Calculated properties

| compound | case | theory | remark | base-10 logarithm of the equilibrium constant at 25 °C |
|---|---|---|---|---|
| ligand exchange [TiO(OH)<sub>4</sub>]²⁻ + C<sub>3</sub>H<sub>4</sub>O<sub>4</sub> → [TiO(C<sub>3</sub>H<sub>2</sub>O<sub>4</sub>)(OH)<sub>2</sub>]²⁻ + 2 H<sub>2</sub>O in water | ligand, in any protonation state: malonate | DLPNO-CCSD(T)/CBS//B3LYP-D4 plus ωB97M-V/SMD solvation with no outer waters | not checked against measurements, and ωB97M-V/SMD's mean absolute error on binding constants is 8.1 log units | 21.1 |